{"formula": "amorphous InGaZnO_x (In/Ga/Zn molar ratio 3/2/1)", "case": "O atom (bonded to 2 In and 1 Ga; 3.88 Å from the defect) at interstitial H (charge -1; as H on metal; nearest metals Ga at 1.7 Å, Zn at 1.7 Å, Ga at 2.4 Å, In at 2.9 Å and In at 2.9 Å)", "xc": "DFT (r2SCAN)", "remark": "such values missed their lab check; a learned potential made the glass; usually not the lowest form at this charge; the sign means little, as η is near 1", "C_Q (e²qQ/h) of ¹⁷O [MHz]": 3.74, "EFG asymmetry parameter η": 0.98}
{"formula": "In-Ga-O in the amorphous phase (In:Ga at. ratio 3:1)", "case": "O atom (bonded to 2 In and 1 Ga; 3.39 Å from the defect) at interstitial H (charge -1; as a hydroxyl; nearest metals In at 2.6 Å, In at 2.6 Å, In at 3.0 Å, In at 3.0 Å and Ga at 3.2 Å)", "xc": "DFT (r2SCAN)", "remark": "such values missed their lab check; a learned potential made the glass; it may ionize in a larger cell; metals trap two of the electrons, and in HSE06 such forms are almost never as stable as charge +1; includes a lasting rearrangement of the glass", "C_Q (e²qQ/h) of ¹⁷O [MHz]": 5.72, "EFG asymmetry parameter η": 0.09}
{"formula": "Ga-Zn-O in the amorphous phase (Ga:Zn at. ratio 1:1)", "case": "O atom (bonded to 1 Ga and 3 Zn; 3.36 Å from the defect) at an O vacancy holding two H (charge +2; as one H on metal and a hydroxyl; the missing O was bonded to 1 Ga and 2 Zn; nearest metals Ga at 1.7 Å, Zn at 2.1 Å, Zn at 2.1 Å, Zn at 2.9 Å and Zn at 3.8 Å)", "xc": "DFT (r2SCAN)", "remark": "such values missed their lab check; a learned potential made the glass", "C_Q (e²qQ/h) of ¹⁷O [MHz]": 3.22, "EFG asymmetry parameter η": 0.21}
{"formula": "InGaZnO₄ (amorphous)", "case": "O atom (bonded to 1 In, 2 Ga and 1 Zn; 2.75 Å from the defect) at an O vacancy with one H 2.6 Å away (charge -1; as H on metal; the missing O was bonded to 1 In, 1 Ga and 1 Zn; the metals nearest to the vacant site are In at 1.5 Å, Ga at 1.6 Å, Ga at 2.6 Å, Ga at 3.5 Å and Ga at 3.6 Å)", "xc": "LAK on r2SCAN geometries", "remark": "such values missed their lab check; a learned potential made the glass; the structure isn't a minimum in HSE06; metals trap two of the electrons, and in HSE06 such forms are almost never as stable as charge +1", "C_Q (e²qQ/h) of ¹⁷O [MHz]": 2.48}
{"formula": "amorphous InGaZnO_x (In/Ga/Zn molar ratio 1/2/1)", "case": "O atom (bonded to 1 In, 1 Ga and 1 Zn; 2.81 Å from the defect) at an O vacancy holding one H (charge +1; as H on metal; the missing O was bonded to 2 Ga and 1 Zn; nearest metals Ga at 1.6 Å, Zn at 2.6 Å, Ga at 2.7 Å, Ga at 2.9 Å and Ga at 3.1 Å)", "xc": "DFT (r2SCAN)", "remark": "such values missed their lab check; a learned potential made the glass", "C_Q (e²qQ/h) of ¹⁷O [MHz]": 5.01, "EFG asymmetry parameter η": 0.18}
{"formula": "Ga-Zn-O in the amorphous phase (Ga:Zn at. ratio 1:5)", "case": "O atom (bonded to 1 Ga and 3 Zn; 3.15 Å from the defect) at an O vacancy holding one H (charge +1; as H on metal; the missing O was bonded to 4 Zn; nearest metals Zn at 1.9 Å, Zn at 2.0 Å, Zn at 2.0 Å, Zn at 2.4 Å and Zn at 3.1 Å)", "xc": "HSE06 on r2SCAN geometries", "remark": "such values missed their lab check; a learned potential made the glass", "C_Q (e²qQ/h) of ¹⁷O [MHz]": -2.41}
{"formula": "amorphous In-Zn oxide (In:Zn = 1:2)", "case": "O atom (bonded to 1 In and 3 Zn; 2.95 Å from the defect) at an O vacancy holding two H (charge 0; as two H on metals; the missing O was bonded to 2 In and 1 Zn; nearest metals Zn at 1.8 Å, In at 1.9 Å, In at 2.4 Å, In at 3.1 Å and Zn at 3.6 Å)", "xc": "LAK on r2SCAN geometries", "remark": "such values missed their lab check; a learned potential made the glass", "C_Q (e²qQ/h) of ¹⁷O [MHz]": 2.66}
{"formula": "In-Ga-O in the amorphous phase (In:Ga at. ratio 2:1)", "case": "O atom (bonded to 2 In and 2 Ga; to 1 In and 2 Ga without the defect; 2.85 Å from the defect) at an O vacancy with one H 2.6 Å away (charge -1; as H on metal; the missing O was bonded to 2 In and 1 Ga; the metals nearest to the vacant site are In at 1.4 Å, In at 1.9 Å, Ga at 2.2 Å, In at 3.4 Å and In at 3.4 Å)", "xc": "LAK on r2SCAN geometries", "remark": "such values missed their lab check; a learned potential made the glass; metals trap two of the electrons, and in HSE06 such forms are almost never as stable as charge +1", "C_Q (e²qQ/h) of ¹⁷O [MHz]": 2.34}
{"formula": "In₂O₃ (amorphous)", "case": "O atom (bonded to 4 In; 3.96 Å from the defect) at an O vacancy holding two H (charge 0; as two H on metals; the missing O was bonded to 4 In; nearest metals In at 2.1 Å, In at 2.2 Å, In at 2.4 Å, In at 2.9 Å and In at 3.9 Å)", "xc": "DFT (r2SCAN)", "remark": "such values missed their lab check; a learned potential made the glass", "C_Q (e²qQ/h) of ¹⁷O [MHz]": 2.19, "EFG asymmetry parameter η": 0.70}
{"formula": "In-Ga-O in the amorphous phase (In:Ga at. ratio 1:5)", "case": "O atom (bonded to 2 In and 1 Ga; 3.32 Å from the defect) at interstitial H (charge -1; as a hydroxyl; nearest metals Ga at 2.5 Å, Ga at 2.5 Å, Ga at 2.6 Å, Ga at 2.6 Å and Ga at 2.9 Å)", "xc": "LAK on r2SCAN geometries", "remark": "such values missed their lab check; a learned potential made the glass; metals trap two of the electrons, and in HSE06 such forms are almost never as stable as charge +1; includes a lasting rearrangement of the glass", "C_Q (e²qQ/h) of ¹⁷O [MHz]": 3.61}
{"formula": "amorphous In-Ga oxide (In:Ga = 1:2)", "case": "O atom (bonded to 2 In and 1 Ga; 2.99 Å from the defect) at an O vacancy with one H 4.3 Å away (charge +1; as H on metal; the missing O was bonded to 1 In and 2 Ga; the metals nearest to the vacant site are Ga at 1.9 Å, In at 2.0 Å, Ga at 2.3 Å, In at 2.9 Å and Ga at 3.5 Å)", "xc": "DFT (r2SCAN)", "remark": "such values missed their lab check; a learned potential made the glass", "C_Q (e²qQ/h) of ¹⁷O [MHz]": 5.10, "EFG asymmetry parameter η": 0.74}
{"formula": "amorphous InGaZnO_x (In/Ga/Zn molar ratio 4/1/1)", "case": "O atom (of a hydroxyl; neighbours Zn at 1.98 Å (which has 4 O), In at 2.17 Å (6 O); H at 0.968 Å; 0.97 Å from the defect) at interstitial H (charge -1; as a hydroxyl; nearest metals Zn at 2.4 Å, In at 2.7 Å, In at 3.1 Å, Ga at 3.1 Å and Ga at 3.2 Å)", "xc": "DFT (r2SCAN)", "remark": "such values missed their lab check; a learned potential made the glass; it may ionize in a larger cell; metals trap two of the electrons, and in HSE06 such forms are almost never as stable as charge +1; includes a lasting rearrangement of the glass; the sign means little, as η is near 1", "C_Q (e²qQ/h) of ¹⁷O [MHz]": -6.50, "EFG asymmetry parameter η": 0.87}
{"formula": "In-Zn-O in the amorphous phase (In:Zn at. ratio 2:1)", "case": "O atom (bonded to 3 In and 1 Zn; 3.00 Å from the defect) at an O vacancy holding one H (charge -1; as H on metal; the missing O was bonded to 3 In and 1 Zn; nearest metals In at 1.9 Å, In at 2.1 Å, In at 2.6 Å, Zn at 2.7 Å and In at 2.9 Å)", "xc": "HSE06 on r2SCAN geometries", "remark": "such values missed their lab check; a learned potential made the glass; it may ionize in a larger cell; metals trap two of the electrons, and in HSE06 such forms are almost never as stable as charge +1", "C_Q (e²qQ/h) of ¹⁷O [MHz]": 1.39}
{"formula": "amorphous InGaZnO_x (In/Ga/Zn molar ratio 1/4/1)", "case": "O atom (bonded to 1 In and 3 Ga; 3.20 Å from the defect) at interstitial H (charge -1; as a hydroxyl; nearest metals Ga at 2.4 Å, Ga at 2.7 Å, In at 2.8 Å, In at 3.0 Å and Ga at 3.1 Å)", "xc": "DFT (r2SCAN)", "remark": "such values missed their lab check; a learned potential made the glass; metals trap two of the electrons, and in HSE06 such forms are almost never as stable as charge +1", "C_Q (e²qQ/h) of ¹⁷O [MHz]": 2.65, "EFG asymmetry parameter η": 0.48}
{"formula": "Ga-Zn-O in the amorphous phase (Ga:Zn at. ratio 2:1)", "case": "O atom (bonded to 1 Ga and 2 Zn; 3.35 Å from the defect) at interstitial H (charge +1; as a hydroxyl; nearest metals Ga at 2.4 Å, Zn at 2.5 Å, Ga at 2.6 Å, Ga at 3.0 Å and Ga at 3.1 Å)", "xc": "HSE06 on r2SCAN geometries", "remark": "such values missed their lab check; a learned potential made the glass; the sign means little, as η is near 1", "C_Q (e²qQ/h) of ¹⁷O [MHz]": -5.03}
{"formula": "amorphous InGaZnO_x (In/Ga/Zn molar ratio 10/1/1)", "case": "O atom (bonded to 2 In and 1 Ga; to 3 In and 1 Ga without the defect; 3.86 Å from the defect) at an O vacancy (charge 0; the missing O was bonded to 4 In; nearest metals In at 1.5 Å, In at 1.9 Å, In at 2.4 Å, In at 2.6 Å and In at 3.7 Å)", "xc": "HSE06 on r2SCAN geometries", "remark": "such values missed their lab check; a learned potential made the glass; includes a lasting rearrangement of the glass", "C_Q (e²qQ/h) of ¹⁷O [MHz]": 5.52}